{"formula": "bilayer of WSSe (S-W-Se from the bottom) on MoSSe (S-Mo-Se from the bottom) sliding from AbA BcB to AbA CaC stacking", "case": "sites lettered from the bottom, anions in capitals, strained to a common lattice", "xc": "DFT (LDA)", "remark": "not checked against measurements", "peak interlayer shear stress (out of AbA BcB stacking) [MPa]": 694}
{"formula": "amorphous InGaZnO₄ generated with a cooling rate of 270 K/ps", "case": "O atom (bonded to 1 In, 1 Ga and 2 Zn; 3.85 Å from the defect) at interstitial H (charge +1; as a hydroxyl; nearest metals Ga at 2.3 Å, Zn at 2.5 Å, Zn at 2.7 Å, In at 2.8 Å and In at 3.5 Å)", "xc": "DFT (r2SCAN)", "remark": "not checked against measurements; a learned potential made the glass; includes a lasting rearrangement of the glass; without the cell's charged background, about 0.2 eV higher per unit of positive charge; with the core hole its sign may differ", "O 1s binding energy shift without final-state effects, relative to the O average in the defect-free film [eV]": 0.35, "initial-state O 1s core-level binding energy shift relative to the same atom in the defect-free structure [eV]": 0.09}
{"formula": "hexagonal SiC (4H, P6₃mc) containing 7.6×10²⁰ Sb atoms/cm³ in place of 1.56% of the Si atoms", "case": "periodic array of neutral dopants, site beside 4 C (hexagonal), at the undoped r2SCAN lattice, site symmetry 3m, no spin-orbit coupling", "xc": "HSE06 on r2SCAN geometries", "remark": "not checked against measurements; another form is close in energy, and other methods may prefer it", "n/ND": 1}
{"formula": "(Zn, Ta) co-doped layered hexagonal AlN with 25% Zn and 12.5% Ta on the cation sites, layers held flat", "case": "stress-free, one quasi-random Al30Zn12Ta6N48 cell", "xc": "DFT (r2SCAN)", "remark": "not checked against measurements", "energy relative to the wurtzite-type (B4) structure [meV per formula unit]": 172.5}
{"formula": "Mn(OH) + O⁻ channel of DEA to gaseous MnO(OH)", "xc": "r2SCAN-D4//ωB97X-D3(BJ)", "remark": "not checked against measurements", "thermochemical threshold at 0 K [eV]": 2.96}
{"formula": "amorphous phase of In-Ga-Zn-O with 1:1:4 cation stoichiometry", "case": "Zn atom (bonded to 4 O at 1.87 to 2.13 Å) (the higher in coupling of 2 such), defect-free, quenched sample 2", "xc": "LAK on r2SCAN geometries", "remark": "such values missed their lab check; a learned potential made the glass; the sign means little, as η is near 1", "⁶⁷Zn NMR quadrupolar coupling parameter C_Q [MHz]": 28.9}
{"formula": "SiHF₃ adsorbed on Si-terminated MnP-type RhSi(011) (axes b < a < c)", "xc": "rev-vdW-DF2", "ΔE_ZPE,ads [eV]": 0.01, "net adsorbate charge (Bader partitioning of the electron density) [e]": -0.06, "adsorption-induced work function change at a coverage of one adsorbate per 1.58 nm² [eV]": 0.16, "harmonic ν_max of the adsorbate [cm-1]": 2228}
{"formula": "transition state for diffusion of O into the stepped Ir(211) surface", "case": "the most weakly bound atom of an adsorbed layer of 9.6 O atoms/nm² (7 per cell), with the others left on the surface, between its most stable site on the surface and that up to 2.15 Å deep", "xc": "rev-vdW-DF2", "remark": "rough, as the saddle is mainly a motion of other atoms; the saddle leads to a state with another adatom moved", "O vib. freq. (fixed host, lower of 2 modes ⊥ to path) [cm-1]": 537, "vibrational wavenumber of O in the frozen host (upper of two modes normal to the path) [cm-1]": 594}
{"formula": "the reaction SiOC(CF3)(CHC(CF3)(O))* → hfac* + Si* on Ru(0001)", "case": "hfac: hexafluoroacetylacetonate", "xc": "rev-vdW-DF2", "remark": "not checked against measurements", "energy of reaction with all species adsorbed separately [eV]": -0.02}
{"formula": "amorphous phase of In-Ga-Zn-O with 3:1:1 cation stoichiometry", "case": "O atom (bonded to 2 In and 2 Ga; 3.59 Å from the defect) at an O vacancy (charge +2; the missing O was bonded to 2 In and 2 Zn; nearest metals Zn at 2.2 Å, In at 2.4 Å, In at 2.5 Å, Zn at 2.7 Å and Ga at 3.4 Å)", "xc": "HSE06 on r2SCAN geometries", "remark": "such values missed their lab check; a learned potential made the glass", "oxygen-17 quadrupolar coupling C_Q [MHz]": 5.07}
{"formula": "gas-phase reaction Al(N(CH3)2)(C2H5)2 → Al(C2H5)2 + N(CH3)2", "xc": "PBE0-D3(BJ)", "remark": "not checked against measurements", "ΔHr(T = 298 K) [kJ mol⁻¹]": 371.6, "reaction entropy ΔS at T = 298 K and p = 1 bar [J/(mol K)]": 190}
{"formula": "a-SiO₂ with a free-OH surface coverage of 1.4 groups/nm²", "case": "etch step (*O)3Si(OH) + HF(g) → (*O)2SiF(OH) + *OH (HF breaking the Si-O back bond, with a neighbouring group of the surface as the proton's relay), at the Si that starts bonded to O at 1.62, O at 1.63, O at 1.65 and O at 1.66 Å, whose 1.63 Å bond breaks, 1.45 nm² cell", "xc": "r2SCAN+rVV10", "remark": "one patch of a glass that a learned potential made; one site of one small amorphous model; other bonds change too; the surface is metastable, as it has a lower form", "change in outward dipole moment per cell from the initial surface to the adsorbed products [e Å]": -0.35}
{"formula": "gaseous Mo(CNMe)", "case": "name: (methyl isocyanide)molybdenum", "xc": "ωB97M-V//ωB97X-D3(BJ)", "remark": "spin-contaminated", "proportion of Mo 5s character in the extra electron's orbital in the optimised anion structure [%]": 81, "proportion of Mo 4d character in the extra electron's orbital in the optimised anion structure [%]": 5, "excess-electron orbital weight outside the occupied free-atom shells (relaxed anion) [%]": 12, "excess-electron orbital RMS radius (optimised anion) [Å]": 2.7}
{"formula": "silicon (Si)", "case": "Ca at an interstitial site (Caᵢ), net spin 0 μB at charge +2 and 1 μB at charge +1", "xc": "DD-r2SCAN", "remark": "from an extrapolated curve; such barriers missed their lab check, and real ones can be far lower", "classical thermal barrier for electron capture from the 1D configuration-coordinate model, starting charge state +2 [eV]": 1.06}
{"formula": "bare W(110)", "case": "surface W atom (bonded to 10 W, and to C and Mo of the adsorbate; level with the adsorbate-free surface's top heavy atom; one of 2 alike) beside the adsorbed product of the step Mo(CO)6 → Mo(CO)5* + CO*, coverage 0.88 per nm²", "xc": "PBEsol ΔSCF on r2SCAN+rVV10 geometries", "remark": "its lab check passed, but had no case like this; the product may have lower forms", "binding energy of the W 4f7/2 photoemission line (zero at the Fermi level, calibrated using one measured line) [eV]": 31.34, "binding energy offset of the tungsten 4f7/2 photoemission peak from the substrate's own peak [eV]": -0.05}
{"formula": "wurtzite CoO(0001) with 5.7 bridging OH per nm² (a model of cobalt's native oxide)", "case": "reaction Ru(EtCp)2 → C14H17Ru* + H* (by C-H scission, and then H2O leaves to the gas; Ru(EtCp)2 = bis(ethylcyclopentadienyl)ruthenium) at a full inhibitor layer of aniline (bound by aniline + OH* → C6H6N* + H2O; 3.6 per nm²), less one molecule per cell,, 1.40 nm² cell", "xc": "r2SCAN+rVV10", "remark": "not checked against measurements; an unconfirmed saddle; the reference layer relaxed to a lower form", "transition-state level, with the zero of energy at the separated reactants [eV]": 0.86, "energy barrier with respect to the adsorbed state [eV]": 1.95, "transition-state energy difference between the inhibited and uninhibited surfaces (inhibited − uninhibited, each at its best site) [eV]": 0.76}
{"formula": "gas-phase ion-pair formation e⁻ + SiMe3(SH) → SiMe3⁺ + SH⁻ + e⁻", "xc": "r2SCAN-D4//ωB97X-D3(BJ)", "remark": "not checked against measurements", "thermochemical threshold at 0 K [eV]": 7.96}
{"formula": "bond scission of adsorbed CH₃CH that gives CH₂CH* and H* on rhodium (211)", "xc": "rev-vdW-DF2", "r(C···H) of the scissile bond in the transition structure [Å]": 1.55, "ν_imag of the transition state (magnitude, slab frozen) [cm-1]": 832, "Q_ads^TS (Bader, net) [e]": -0.15, "ΔE_ZPE‡ for the forward reaction [eV]": -0.11}
{"formula": "amorphous In-Ga-Zn oxide (In:Ga:Zn = 1:3:6)", "case": "Zn atom (bonded to 4 O; 3.77 Å from the defect) at an O vacancy holding two H (charge 0; as two H on metals; the missing O was bonded to 1 Ga and 3 Zn; nearest metals Ga at 1.9 Å, Zn at 2.0 Å, Zn at 2.0 Å, Zn at 2.3 Å and Ga at 3.4 Å)", "xc": "HSE06 on r2SCAN geometries", "remark": "such values missed their lab check; a learned potential made the glass", "⁶⁷Zn NMR quadrupolar coupling parameter C_Q [MHz]": 10.3}
{"formula": "Co/1T-SnS₂ monolayer with one upper-face S monovacancy (one Co atom, no substrate)", "case": "at its deepest site", "xc": "r2SCAN+rVV10", "h above the central plane of the sheet [Å]": -0.81, "Bader charge on the Co atom [e]": 0.28, "Hirshfeld moment on Co [μB]": 0.88, "net magnetic moment (spin) [μB]": 1, "nearest-neighbor Co–S distance [Å]": 2.27, "nearest-neighbor Co–Sn distance [Å]": 2.41}
{"formula": "clean Si(001)-2×1 terminated by a monolayer of Sb", "case": "neutral C atom on Si's site, 2.36 nm² cell", "xc": "RPBE//r2SCAN+rVV10", "remark": "r2SCAN+rVV10 missed its lab check", "ΔE(9→3) between dimer rows, negative when favorable [eV]": 0.24, "segregation energy from the ninth to the third atomic layer (under a dimer row), negative if favourable [eV]": -0.62, "E_seg, 9th → 4th layer, between dimer rows (negative if favorable) [eV]": 0.15, "E_seg(9→4), site below a dimer row, negative = favourable [eV]": -0.39, "segregation energy from layer 9 to layer 6, negative if favorable [eV]": -0.03}
{"formula": "gas-phase electron-impact dissociative ionization e + MoO₂Cl(OH) → MoO₂(OH)⁺ + Cl + 2e", "xc": "CCSD(T)//ωB97X-D3(BJ)", "remark": "not checked against measurements; some of this molecule's thresholds have a large triples correction", "thermochemical threshold at 0 K [eV]": 13.17}
{"formula": "vacuum-separated HfO₂ (011) slab containing 8 cation planes and constructed from the non-centrosymmetric orthorhombic structure (space group Pca2_1)", "case": "polar axis c, with 1 × (O replaced by 2 F) on each face per 37 Å² cell", "xc": "PBEsol on r2SCAN+rVV10 geometries", "remark": "not checked against measurements; includes the effect of the field from its faces' net charge; it may have no barrier to the lower form; only metastable", "slab excess energy over the bulk crystal and isolated HF and H₂O at 0 K, divided by the combined area of both faces [J/m^2]": 0.546, "formation energy relative to bulk monoclinic P21/c and gas-phase HF and H₂O at 0 K [meV per cation]": 218.2}
{"formula": "O interstitial in an amorphous In-Ga mixed oxide (In:Ga = 1:2 by moles of metal)", "case": "at a site where it rests at charge 0 as a peroxide ion, with O bonded to Ga at 1.97 Å, Ga at 1.99 Å, and O bonded to Ga at 2.13 Å, In at 2.23 Å", "xc": "HISS", "remark": "a learned potential made the glass; not checked against measurements, and a related check on crystals missed; a single hole may be bound too weakly; one site in one model", "effective U parameter (correlation energy) [eV]": -1.27}